DFT results

crystal, space group, system, method, isotropic ¹³C hyperfine coupling a [MHz], axial ¹³C hyperfine coupling b (A∥ = a + 2b) [MHz], net spin on the atom (in its Voronoi cell) [electrons]
4H-SiC, No. 186, "As_{Si}-Be_{Si} associate, 4H polytype, charge 0, spin 1/2, on the hexagonal site of Si and the quasi-cubic site of Si, about C1 symmetry, nucleus: C with 3 Si at 1.86 Å, with the most spin", PBEsol on HSE06 geometries, 45.6, 38.9, 0.425